crystal  symmetry  case  functional  remark  result
ordered WSe1.75Te0.25  Pm  neutral Se-site vacancy (V_Se) (site 4 of 7), 24-atom cell, chemical potentials of the pure elements  rSCAN  doubtful: it includes the strain energy of another functional's geometry  E_form 3.1 eV
Ga2TeS  R3m  sheet, 1 layer  r2SCAN+D3(BJ)  -  reciprocal of the direction-averaged inverse hole effective mass 0.186 m_0
Ga2 In1 N3  P3m1  neutral interstitial N (N_i), 24-atom host supercell  mBJ  -  total magnetic moment per cell 1 Bohr magnetons; maximum local spin moment 0.472 Bohr magnetons
MgCdZn4O6  P3m1  -  SevenNet-0 (machine-learned potential)  -  average volume per atom 13 A^3/atom
Zr2SO3  Pmn21  -  SevenNet-l3i5 (machine-learned potential)  -  average volume per atom 12 A^3/atom
Li2 N8 Pd2 Pt1 S1  C2/m  -  r²SCAN  -  DOS within ~0.4 eV of EF 0.529 states/eV per atom; Li2Pd3SN8–Li2Pt3SN8 mixing energy (R-3m endmembers as reference) -8.862 meV atom⁻¹
ZrWTe8  P422  (110) surface, 9.1 Å film  MACE-MPA-0 (machine-learned potential)  -  specific surface energy 0.1 J m-2
zinc-blende AlP  -  (1 1 0) slab, 5.8 Å slab  SCAN  doubtful: it includes the strain energy of another functional's geometry  specific surface energy 1.1 J m-2
SnGeO4  Pmn21  neutral Ge vacancy, 24-atom cell  PBEsol  -  total magnetic moment per cell 3.999 Bohr magnetons; maximum local spin moment 0.604 Bohr magnetons
zinc-blende SiGe  F-43m  -  GFN1-xTB (tight binding)  -  G_VRH 39.22 GPa; Hill-averaged Young's modulus 100.5 GPa; c11 114.5 GPa; c12 57.31 GPa; c44 48.47 GPa; ν (Hill average) 0.281
In2 Ni3 Sb2  -  slab cut parallel to the (001) plane, roughly 10 angstroms thick, using the ordered phase's crystallographic axes  PBE  -  cell parameter a 4.114 angstrom; unit-cell edge length b 12.24 angstrom; mean nearest-neighbour distance 2.572 angstrom; z_max − z_min of the atomic positions 8.522 angstrom
Cd1 Ga3 In1 Mg1 O8  R3m  -  HSE06@PBE  -  theoretical bandgap energy 3.5 eV